When ilmenite-type AgSbO3 is calculated with HSE06, the net magnetization is 0.00 μB/atom.
When tetragonal Tl2Mg (No. 139) is calculated with r²SCAN, the net magnetization is 0.00 μB/atom.
We ran r²SCAN on Ca3MgTiN4 (P-1) and found that its net magnetization is 0.00 μB/atom.
When tetragonal SrS3 (No. 113) is calculated with r²SCAN+rVV10, the net magnetization is 0.00 μB/atom.
When orthorhombic PdKRbTe2 (No. 36) is calculated with PBE, the net magnetization is 0.00 μB/atom.
We ran r²SCAN on monoclinic W4LuNa5O16 (No. 12) and found that its net magnetization is 0.00 μB/atom.
When Na3Sb(AsF6)2F6 (P312) is calculated with r²SCAN, the net magnetization is 0.00 μB/atom.
When rhombohedral Li2C6I (No. 160) is calculated with r²SCAN+rVV10, the net magnetization is 0.00 μB/atom.
When cubic Al4PaTh (No. 216) is calculated with r²SCAN, the net magnetization is 0.00 μB/atom.
When orthorhombic Li2SiS3 (No. 36) is calculated with HSE06, the net magnetization is 0.00 μB/atom.
We ran r²SCAN on cubic MnTc2Si (No. 225) and found that its net magnetization is 0.00 μB/atom.
We ran r²SCAN on hexagonal SnScH (No. 187) and found that its net magnetization is 0.00 μB/atom.